strontium chromium niobium oxide Sr2CrNbO6 (C2/m), neutral vacancy on the O sublattice (5-fold site), 30-atom cell / PBEsol+DMFT (remark: not the ground state) / largest lasting magnetic moment of any d shell in the paramagnetic regime: 3.357 Bohr magnetons / highest instantaneous on-site magnetic moment of the d electrons: 3.510 Bohr magnetons
scandium iron carbide ScFeC2 (P4/nmm), Mo substituting for Fe, 1 in 8 / PBEsol+DMFT / largest lasting magnetic moment of any d shell in the paramagnetic regime: 0.551 Bohr magnetons / highest instantaneous on-site magnetic moment of the d electrons: 1.801 Bohr magnetons
hafnium niobium titanium oxide HfNb2TiO8 (Cmm2), (100) face, 10.1 Å film / PBEsol+DMFT / largest lasting magnetic moment of any d shell in the paramagnetic regime: 0.675 Bohr magnetons / highest instantaneous on-site magnetic moment of the d electrons: 1.476 Bohr magnetons
IrCo6Ni (P-6m2) / PBEsol+DMFT / largest lasting magnetic moment of any d shell in the paramagnetic regime: 0.684 Bohr magnetons / highest instantaneous on-site magnetic moment of the d electrons: 1.595 Bohr magnetons